DFT results

## Sc2Ta2N (C2/m, #12)
DFT-r2SCAN results
density: 9.28 g/cm³
energy above competing phases: 44 meV/atom
cohesive energy: 6.59 eV/atom
states at Fermi level: 0.82 per eV per atom

## AuCr2SbO4 (P3, #143)
r2SCAN+U+rVV10 results
density: 7.43 g/cm³
energy above competing phases: 56 meV/atom
states at Fermi level: 0.09 per eV per atom

## chromium dioxide (I-42d, #122)
r2SCAN+U results
density: 2.78 g/cm³
energy above competing phases: 274 meV/atom
states at Fermi level: 0.06 per eV per atom
experiment: CrO2 (rutile, P42/mnm): density = 4.89 g/cm³ (X-ray density)

## ZnTi2GeS6 (Imma, #74)
r2SCAN+rVV10 results
density: 3.67 g/cm³
energy above competing phases: 37 meV/atom
cohesive energy: 4.53 eV/atom

## Bi2NbO5 (P2, #3)
r2SCAN+rVV10 results
density: 8.08 g/cm³
energy above competing phases: 46 meV/atom
cohesive energy: 5.27 eV/atom
states at Fermi level: 0.02 per eV per atom

## Ti2Zn3Sn (P63/mmc)
DFT-r2SCAN results
density: 6.98 g/cm³
energy above competing phases: 99 meV/atom
cohesive energy: 3.04 eV/atom
states at Fermi level: 0.57 per eV per atom

## Li2MoTe3 (Amm2, #38)
DFT-r2SCAN results
density: 5.34 g/cm³
energy above competing phases: 202 meV/atom
cohesive energy: 3.15 eV/atom
states at Fermi level: 0.23 per eV per atom

## InTiF4 (Cmcm, #63)
r2SCAN+U results
density: 4.21 g/cm³
energy above competing phases: 35 meV/atom
states at Fermi level: 0.01 per eV per atom

## Ga2TaO3 (P-1, #2)
DFT-r2SCAN results
density: 6.98 g/cm³
energy above competing phases: 51 meV/atom
cohesive energy: 5.74 eV/atom
states at Fermi level: 0.08 per eV per atom

## Rh2ZrS5 (P-1, #2)
r2SCAN+rVV10 results
density: 4.96 g/cm³
energy above competing phases: 102 meV/atom
cohesive energy: 5.10 eV/atom

## CaMnZnP2 (P2_1/c, #14)
DFT-r2SCAN results
density: 3.85 g/cm³
cohesive energy: 3.63 eV/atom

## Fe6Al5Ge (P2/m)
DFT-r2SCAN results
density: 5.85 g/cm³
energy above competing phases: 68 meV/atom
cohesive energy: 4.30 eV/atom
states at Fermi level: 0.41 per eV per atom

## Sc3InSe4 (Cmmm, #65)
r2SCAN+rVV10 results
density: 5.26 g/cm³
energy above competing phases: 240 meV/atom
cohesive energy: 4.75 eV/atom
states at Fermi level: 0.48 per eV per atom

## BaNi2Cl6 (P2_1/m, #11)
r2SCAN+U results
density: 3.56 g/cm³
energy above competing phases: 61 meV/atom

## CuTaO3 (R-3c, #167)
DFT-r2SCAN results
density: 8.83 g/cm³
energy above competing phases: 80 meV/atom
cohesive energy: 6.28 eV/atom

## Ni2Rh2O5 (P1, #1)
r2SCAN+U results
density: 7.42 g/cm³
energy above competing phases: 41 meV/atom

## silicon disulfide (Fd-3m, #227)
r2SCAN+rVV10 results
density: 2.94 g/cm³
cohesive energy: 4.29 eV/atom
experiment: SiS2 (Ibam): cohesive energy = 4.21 eV per atom (heats of formation); SiS2 (orthorhombic, Ibam): density = 2.02 g/cm³

## SrNiIrO6 (P312)
r2SCAN+U results
density: 6.13 g/cm³
energy above competing phases: 55 meV/atom

## Ir2Au3 (P4/nmm, #129)
DFT-r2SCAN results
density: 20.07 g/cm³
energy above competing phases: 34 meV/atom
cohesive energy: 4.87 eV/atom
states at Fermi level: 0.52 per eV per atom

## strontium orthogermanate (P2_1/c, #14)
DFT-r2SCAN results
density: 4.96 g/cm³
energy above competing phases: -51 meV/atom
cohesive energy: 5.44 eV/atom

## MgMn4Ge3 (P4/nmm, #129)
DFT-r2SCAN results
density: 5.81 g/cm³
energy above competing phases: 54 meV/atom
cohesive energy: 3.46 eV/atom
states at Fermi level: 0.37 per eV per atom

## AuGe2BO6 (C2, #5)
DFT-r2SCAN results
density: 5.66 g/cm³
energy above competing phases: 115 meV/atom
cohesive energy: 5.07 eV/atom

## CuPO3 (Pma2, #28)
DFT-r2SCAN results
density: 3.08 g/cm³
energy above competing phases: 133 meV/atom
cohesive energy: 4.80 eV/atom

## BaYO(BO3) (Pmma, #51)
DFT-r2SCAN results
density: 4.89 g/cm³
energy above competing phases: 91 meV/atom
cohesive energy: 6.63 eV/atom